{"formula": "rhombohedral Ge3 Si1", "sg": "No. 148", "case": "neutral vacant Si site (VSi), 64-atom supercell", "xc": "HSE06", "mean density of states in a window of roughly ±0.4 eV centred on EF [states/eV per atom]": 0.111}
{"formula": "orthorhombic Cu1 La2 Mg4 Pt1", "sg": "No. 38", "case": "Cu-site Zn (ZnCu), sublattice concentration 1/4", "xc": "TM", "mean density of states in a window of roughly ±0.4 eV centred on EF [states/eV per atom]": 0.612}
{"formula": "trigonal Al3 Au2 Cu1 Hf3", "sg": "No. 157", "xc": "r²SCAN+SOC", "mean density of states in a window of roughly ±0.4 eV centred on EF [states/eV per atom]": 0.413}
{"formula": "cubic Mg1 Pd1 Pt1 Zr1", "sg": "No. 216", "xc": "r²SCAN+SOC", "mean density of states in a window of roughly ±0.4 eV centred on EF [states/eV per atom]": 0.559}
{"formula": "orthorhombic Bi1 Hf9 Si5", "sg": "No. 38", "case": "intermediate pair", "xc": "PBEsol", "mean density of states in a window of roughly ±0.4 eV centred on EF [states/eV per atom]": 0.611, "defect–defect interaction energy (negative if attractive) [eV]": -0.344}
{"formula": "YbVO4", "sg": "I41/amd", "xc": "PBEsol+U", "mean density of states in a window of roughly ±0.4 eV centred on EF [states/eV per atom]": 1.318, "spin polarisation of the electronic states near the Fermi level [%]": -87.61, "maximum local spin moment [μ_B]": 0.850}
{"formula": "A15 Ta3Sn", "xc": "rSCAN", "mean density of states in a window of roughly ±0.4 eV centred on EF [states/eV per atom]": 0.970}
{"formula": "tetragonal La2 P4 Rh3 Zn1", "sg": "No. 115", "case": "Zn-site Li (LiZn), sublattice concentration 1/4", "xc": "HSE06", "mean density of states in a window of roughly ±0.4 eV centred on EF [states/eV per atom]": 0.286}
{"formula": "tetragonal B2 Cu1 Rh5 Sc2", "sg": "No. 127", "case": "B-site Ga (GaB), sublattice concentration 1/8", "xc": "r²SCAN+D3(BJ)-ATM", "mean density of states in a window of roughly ±0.4 eV centred on EF [states/eV per atom]": 0.474}
{"formula": "tetragonal As1 Sc2 Se1", "sg": "No. 123", "case": "neutral As on the Sc site (AsSc) (next to 4 As and 2 Se), 32-atom supercell", "xc": "HSE06", "mean density of states in a window of roughly ±0.4 eV centred on EF [states/eV per atom]": 0.333}
{"formula": "tetragonal Al6 Y1", "sg": "No. 125", "case": "Y-site Zr (ZrY), sublattice concentration 1/4", "xc": "HISS", "mean density of states in a window of roughly ±0.4 eV centred on EF [states/eV per atom]": 0.233}
{"formula": "InGa3AsSb3", "sg": "R3m", "case": "neutral In-on-Sb antisite (next to 3 Ga and 1 In), 32-atom cell", "xc": "PBEsol", "mean density of states in a window of roughly ±0.4 eV centred on EF [states/eV per atom]": 0.175}
{"formula": "double perovskite Cs2NaYbCl6", "case": "Cl-site Br (BrCl), sublattice concentration 1/24", "xc": "PBEsol", "mean density of states in a window of roughly ±0.4 eV centred on EF [states/eV per atom]": 1.893}
{"formula": "orthorhombic Fe6 In2 Pb1 Sn3", "sg": "No. 44", "xc": "r2SCAN", "remark": "not the ground state", "mean density of states in a window of roughly ±0.4 eV centred on EF [states/eV per atom]": 0.514, "spin polarisation of the electronic states near the Fermi level [%]": -27.84, "Hill-averaged shear modulus GH [GPa]": 51.84, "isotropic Young's modulus in the Voigt–Reuss–Hill (VRH) scheme [GPa]": 128.2, "maximum local spin moment [μ_B]": 2.569, "Fe3InSn2–Fe3InPb2 mixing energy (P6/mmm endmembers as reference) [meV per atom]": 6.95}
{"formula": "orthorhombic Co1 Cu2 Pt3", "sg": "No. 25", "case": "neutral Co on the Pt site (CoPt) (next to 4 Co, 1 Cu and 7 Pt), 36-atom supercell", "xc": "PBEsol", "mean density of states in a window of roughly ±0.4 eV centred on EF [states/eV per atom]": 1.008, "spin polarisation of the electronic states near the Fermi level [%]": -35.79, "total magnetization of the cell [μ_B]": 15.3, "maximum local spin moment [μ_B]": 1.904}
{"formula": "tetragonal Cu1 Ir2 Zr1", "sg": "No. 123", "case": "neutral vacant Zr site (VZr), 32-atom supercell", "xc": "PBEsol", "mean density of states in a window of roughly ±0.4 eV centred on EF [states/eV per atom]": 0.810}
{"formula": "Ti3Hf2C2N3", "sg": "R-3m", "xc": "HSE06", "mean density of states in a window of roughly ±0.4 eV centred on EF [states/eV per atom]": 0.247}
{"formula": "hexagonal Hf3 In3 Rh2", "sg": "No. 189", "case": "Rh-site Fe (FeRh), sublattice concentration 1/6", "xc": "HSE06", "mean density of states in a window of roughly ±0.4 eV centred on EF [states/eV per atom]": 0.313}
{"formula": "rhombohedral Co2 Ga2 V3", "sg": "No. 166", "xc": "HSE06", "mean density of states in a window of roughly ±0.4 eV centred on EF [states/eV per atom]": 0.350, "spin polarisation of the electronic states near the Fermi level [%]": 13.20, "maximum local spin moment [μ_B]": 1.577}
{"formula": "tetragonal Hf1 Zn3 Zr4", "sg": "No. 123", "case": "Zr-site Nb (NbZr) (next to 4 Hf, 4 Zn and 4 Zr), sublattice concentration 1/16", "xc": "r2SCAN", "mean density of states in a window of roughly ±0.4 eV centred on EF [states/eV per atom]": 0.756}
{"formula": "monoclinic O12 Ta1 Ti5", "sg": "No. 12", "case": "neutral vacant Ti site (VTi) (site 3 of 3), 36-atom supercell", "xc": "GFN1-xTB (tight binding)", "mean density of states in a window of roughly ±0.4 eV centred on EF [states/eV per atom]": 0.811}
{"formula": "tetragonal As1 Ga1 In1 Sb1", "sg": "No. 99", "case": "As-site Se (SeAs), sublattice concentration 1/8", "xc": "LDA", "mean density of states in a window of roughly ±0.4 eV centred on EF [states/eV per atom]": 0.385}
{"formula": "monoclinic Hf2 N3 Y1", "sg": "No. 12", "case": "N-site B (BN) (site 1 of 2), sublattice concentration 1/15", "xc": "PBEsol", "mean density of states in a window of roughly ±0.4 eV centred on EF [states/eV per atom]": 0.222}
{"formula": "NiAlS2", "sg": "I-42d", "xc": "optB86b-vdW", "mean density of states in a window of roughly ±0.4 eV centred on EF [states/eV per atom]": 0.600, "spin polarisation of the electronic states near the Fermi level [%]": -64.04, "maximum local spin moment [μ_B]": 0.801}
{"formula": "Sc6Al2CO", "sg": "Fm-3m", "case": "neutral Sc vacancy, 30-atom cell", "xc": "PBEsol", "mean density of states in a window of roughly ±0.4 eV centred on EF [states/eV per atom]": 0.462}
{"formula": "monoclinic Ag2 Pt1 Sr5", "sg": "No. 15", "case": "Ag-site Cd (CdAg), with 25% cadmium", "xc": "r²SCAN+SOC", "mean density of states in a window of roughly ±0.4 eV centred on EF [states/eV per atom]": 0.612}
{"formula": "tetragonal Ga1 Rh1 Zn2", "sg": "No. 123", "xc": "PBEsol", "mean density of states in a window of roughly ±0.4 eV centred on EF [states/eV per atom]": 0.397}
{"formula": "tetragonal YB4 (yttrium tetraboride)", "sg": "No. 127", "case": "Y-site Lu (LuY), sublattice concentration 1/8", "xc": "optB88-vdW", "mean density of states in a window of roughly ±0.4 eV centred on EF [states/eV per atom]": 0.116}
{"formula": "orthorhombic Co6 Ge1 Mn5", "sg": "No. 71", "case": "neutral Ge on the Mn site (GeMn) (site 2 of 3), 24-atom supercell", "xc": "HSE06", "mean density of states in a window of roughly ±0.4 eV centred on EF [states/eV per atom]": 0.288, "spin polarisation of the electronic states near the Fermi level [%]": -7.60, "total magnetization of the cell [μ_B]": 50.39, "maximum local spin moment [μ_B]": 3.644}
{"formula": "MAX-phase niobium gallium carbide", "case": "Nb-site Au (AuNb), with 25% gold", "xc": "optB88-vdW", "mean density of states in a window of roughly ±0.4 eV centred on EF [states/eV per atom]": 0.460}
{"formula": "tetragonal Pt1 Ta1", "sg": "No. 129", "case": "neutral vacant Ta site (VTa), 32-atom supercell", "xc": "r²SCAN+SOC", "mean density of states in a window of roughly ±0.4 eV centred on EF [states/eV per atom]": 0.533}
{"formula": "monoclinic C2 Ta2 Ti1", "sg": "No. 15", "case": "C-site O (OC), sublattice concentration 1/12", "xc": "HSE06", "mean density of states in a window of roughly ±0.4 eV centred on EF [states/eV per atom]": 0.382}